1. cubic krypton (Fm-3m, No. 225): r2SCAN+D3(BJ) photon energy at which the absorption coefficient reaches 10 μm⁻¹ 8.703 eV, reflectance R at λ = 589 nm 3.317 %, refractive index at a wavelength of 589 nm 1.445, extinction coefficient k at 589 nm 0.000, refractive index at a wavelength of 193 nm 1.556, extinction coefficient k at 193 nm 0.000 [measured: Kr (solid, Fm-3m): refractive index = 1.367 (at 589 nm, 67 K)]
2. scheelite-type zirconium orthosilicate, at 16 GPa: GGA-PBEsol photon energy at which the absorption coefficient reaches 10 μm⁻¹ 4.676 eV, reflectance R at λ = 589 nm 14.00 %, refractive index at a wavelength of 589 nm 2.196, extinction coefficient k at 589 nm 0.000, refractive index at a wavelength of 193 nm 2.697, extinction coefficient k at 193 nm 0.575 [measured: ZrSiO4 (zircon) at ambient pressure: refractive index = 1.923 (at 589 nm, 293 K, birefringent crystal)]
3. orthorhombic MgHg$_3$Se$_2$Te$_2$ (Cmm2, No. 35), on the lattice of MgCd3Se2Te2: r2SCAN0 photon energy at which the absorption coefficient reaches 10 μm⁻¹ 2.110 eV, reflectance R at λ = 589 nm 28.54 %, refractive index at a wavelength of 589 nm 3.221, refractive index at a wavelength of 193 nm 2.194, extinction coefficient k at 193 nm 1.426
4. rocksaline MgMoN$_2$, +3% shear strain between [11-20] and [0001]: mTASK photon energy at which the absorption coefficient reaches 10 μm⁻¹ 2.399 eV, reflectance R at λ = 589 nm 34.32 %, refractive index at a wavelength of 589 nm 3.827, extinction coefficient k at 589 nm 0.092, refractive index at a wavelength of 193 nm 2.963, extinction coefficient k at 193 nm 1.750
5. beta-SnS (Cmcm), +1.6% uniaxial strain along [010]: rev-vdW-DF2 photon energy at which the absorption coefficient reaches 10 μm⁻¹ 1.338 eV, reflectance R at λ = 589 nm 53.86 %, refractive index at a wavelength of 589 nm 5.238, extinction coefficient k at 589 nm 2.550, refractive index at a wavelength of 193 nm 0.950, extinction coefficient k at 193 nm 1.955 [measured: unstrained SnS (orthorhombic): refractive index = 3.6 (single crystal, infrared, extrapolated to zero wavelength, excluding lattice and free-carrier parts, infrared reflection)]
6. trigonal CsCaSbCl$_6$ (P312, No. 149), +1% biaxial strain in the (0001) plane: DD-r2SCANH photon energy at which the absorption coefficient reaches 10 μm⁻¹ 5.974 eV, reflectance R at λ = 589 nm 6.457 %, refractive index at a wavelength of 589 nm 1.681, extinction coefficient k at 589 nm 0.000, refractive index at a wavelength of 193 nm 1.636, extinction coefficient k at 193 nm 1.972
7. monoclinic SnPtSe$_4$ (C2/m, No. 12): rev-vdW-DF2 photon energy at which the absorption coefficient reaches 10 μm⁻¹ 1.153 eV, reflectance R at λ = 589 nm 47.56 %, refractive index at a wavelength of 589 nm 4.064, extinction coefficient k at 589 nm 2.314, refractive index at a wavelength of 193 nm 1.550, extinction coefficient k at 193 nm 2.339
8. Ra2LaOsO6 (Fm-3m): MS1 photon energy at which the absorption coefficient reaches 10 μm⁻¹ 3.085 eV, reflectance R at λ = 589 nm 17.93 %, refractive index at a wavelength of 589 nm 2.469, extinction coefficient k at 589 nm 0.004, refractive index at a wavelength of 193 nm 2.889, extinction coefficient k at 193 nm 1.005
9. orthorhombic AlWN$_3$ (Pmc2$_1$, No. 26): SG4 photon energy at which the absorption coefficient reaches 10 μm⁻¹ 1.845 eV, reflectance R at λ = 589 nm 29.39 %, refractive index at a wavelength of 589 nm 3.101, extinction coefficient k at 589 nm 0.865, refractive index at a wavelength of 193 nm 2.196, extinction coefficient k at 193 nm 1.549
10. cubic tetrabromosilane (I-43m, No. 217): M06-2X photon energy at which the absorption coefficient reaches 10 μm⁻¹ 8.829 eV, reflectance R at λ = 589 nm 4.961 %, refractive index at a wavelength of 589 nm 1.573, extinction coefficient k at 589 nm 0.000, refractive index at a wavelength of 193 nm 1.722, extinction coefficient k at 193 nm 0.000
11. cubic magnesium germanide, +2% uniaxial strain along [001]: mTASK photon energy at which the absorption coefficient reaches 10 μm⁻¹ 3.181 eV, reflectance R at λ = 589 nm 29.08 %, refractive index at a wavelength of 589 nm 3.340, extinction coefficient k at 589 nm 0.000, refractive index at a wavelength of 193 nm 0.972, extinction coefficient k at 193 nm 2.561 [measured: unstrained Mg2Ge (Fm-3m): refractive index = 3.9 (at 550 nm, approximate value)]
12. wurtzite gallium(III) arsenide (P6$_3$mc, No. 186), +1.8% shear strain between [0001] and [1-100]: r²SCAN photon energy at which the absorption coefficient reaches 10 μm⁻¹ 2.380 eV, reflectance R at λ = 589 nm 34.75 %, refractive index at a wavelength of 589 nm 3.856, extinction coefficient k at 589 nm 0.243, refractive index at a wavelength of 193 nm 1.365, extinction coefficient k at 193 nm 2.845 [measured: unstrained GaAs (F-43m): refractive index = 3.4 (infrared)]
13. cubic ScB$_3$N$_4$ (P-43m, No. 215), P-43m order: SCAN photon energy at which the absorption coefficient reaches 10 μm⁻¹ 4.054 eV, reflectance R at λ = 589 nm 18.79 %, refractive index at a wavelength of 589 nm 2.530, extinction coefficient k at 589 nm 0.000, refractive index at a wavelength of 193 nm 2.369, extinction coefficient k at 193 nm 1.172
14. tetragonal magnesium indium selenide (I422, No. 97), at 4 GPa: M11 photon energy at which the absorption coefficient reaches 10 μm⁻¹ 6.263 eV, reflectance R at λ = 589 nm 14.75 %, refractive index at a wavelength of 589 nm 2.247, extinction coefficient k at 589 nm 0.000, refractive index at a wavelength of 193 nm 2.851, extinction coefficient k at 193 nm 0.170
15. ZnGa2S2TeSe (P1), +1.6% uniaxial strain along [001], other dimensions held: r²SCAN photon energy at which the absorption coefficient reaches 10 μm⁻¹ 2.756 eV, reflectance R at λ = 589 nm 25.40 %, refractive index at a wavelength of 589 nm 3.031, extinction coefficient k at 589 nm 0.050, refractive index at a wavelength of 193 nm 2.164, extinction coefficient k at 193 nm 2.127
16. tetragonal Zn$_5$STe$_4$ (I-4, No. 82): GGA-PBEsol photon energy at which the absorption coefficient reaches 10 μm⁻¹ 2.487 eV, reflectance R at λ = 589 nm 30.78 %, refractive index at a wavelength of 589 nm 3.479, extinction coefficient k at 589 nm 0.212, refractive index at a wavelength of 193 nm 1.402, extinction coefficient k at 193 nm 2.492
17. rhombohedral NaCdF$_3$ (R3c, No. 161), -2% uniaxial strain along [11-20]: GGA-PBEsol photon energy at which the absorption coefficient reaches 10 μm⁻¹ 4.848 eV, reflectance R at λ = 589 nm 4.416 %, refractive index at a wavelength of 589 nm 1.532, extinction coefficient k at 589 nm 0.000, refractive index at a wavelength of 193 nm 1.627, extinction coefficient k at 193 nm 0.485
18. SiGeO4 (I-4): optPBE-vdW photon energy at which the absorption coefficient reaches 10 μm⁻¹ 6.013 eV, reflectance R at λ = 589 nm 5.178 %, refractive index at a wavelength of 589 nm 1.589, extinction coefficient k at 589 nm 0.000, refractive index at a wavelength of 193 nm 1.975, extinction coefficient k at 193 nm 0.272
19. monoclinic CuNbO$_3$ (P2$_1$/c, No. 14), +2% biaxial strain in the (001) plane: HLE16 photon energy at which the absorption coefficient reaches 10 μm⁻¹ 1.503 eV, reflectance R at λ = 589 nm 34.08 %, refractive index at a wavelength of 589 nm 3.035, extinction coefficient k at 589 nm 1.461, refractive index at a wavelength of 193 nm 1.286, extinction coefficient k at 193 nm 1.052
20. tetragonal zinc telluride (P4$_2$/mnm, No. 136), +1.5% shear strain between [110] and [001]: HSE photon energy at which the absorption coefficient reaches 10 μm⁻¹ 3.379 eV, reflectance R at λ = 589 nm 22.64 %, refractive index at a wavelength of 589 nm 2.816, extinction coefficient k at 589 nm 0.002, refractive index at a wavelength of 193 nm 2.176, extinction coefficient k at 193 nm 2.264 [measured: unstrained ZnTe (zincblende, F-43m): refractive index = 3.06 (single crystal, at 589 nm, 298 K)]
21. BaAgPO4 (I-4): HSE photon energy at which the absorption coefficient reaches 10 μm⁻¹ 7.145 eV, reflectance R at λ = 589 nm 5.163 %, refractive index at a wavelength of 589 nm 1.588, extinction coefficient k at 589 nm 0.000, refractive index at a wavelength of 193 nm 1.790, extinction coefficient k at 193 nm 0.094
22. monoclinic Pb$_2$Hf$_2$ZrO$_8$ (C2/m, No. 12), at 20 GPa: GGA-PBEsol photon energy at which the absorption coefficient reaches 10 μm⁻¹ 3.618 eV, reflectance R at λ = 589 nm 18.37 %, refractive index at a wavelength of 589 nm 2.500, extinction coefficient k at 589 nm 0.000, refractive index at a wavelength of 193 nm 2.551, extinction coefficient k at 193 nm 1.403
23. trigonal Ba$_3$Ga$_3$Si$_2$SbO$_{14}$ (P321, No. 150): LAK photon energy at which the absorption coefficient reaches 10 μm⁻¹ 5.381 eV, reflectance R at λ = 589 nm 8.009 %, refractive index at a wavelength of 589 nm 1.789, extinction coefficient k at 589 nm 0.000, refractive index at a wavelength of 193 nm 2.019, extinction coefficient k at 193 nm 0.189
24. orthorhombic CsAlSe$_2$ (Immm, No. 71), at 8 GPa: revTPSS photon energy at which the absorption coefficient reaches 10 μm⁻¹ 3.709 eV, reflectance R at λ = 589 nm 19.12 %, refractive index at a wavelength of 589 nm 2.554, extinction coefficient k at 589 nm 0.000, refractive index at a wavelength of 193 nm 2.588, extinction coefficient k at 193 nm 2.090